First-principles data

crystal	case	method	remark	acceptor level (0/-1) below Ec [eV]	double acceptor level (-1/-2) below Ec [eV]	acceptor level (0/-1) above Ev [eV]	double acceptor level (-1/-2) above Ev [eV]
interstitial O in non-crystalline InGaZnO4	at a site where it rests at charge 0 as a peroxide ion, with O bonded to Ga at 1.86 Å, Ga at 2.25 Å, and O bonded to Zn at 1.92 Å	r2SCAN meta-GGA	a learned potential made the glass; not checked against measurements, and a related check on crystals missed; a single hole may be bound too weakly; one site in one model; includes a lasting rearrangement of the glass	1.25	0.91	0.11	0.45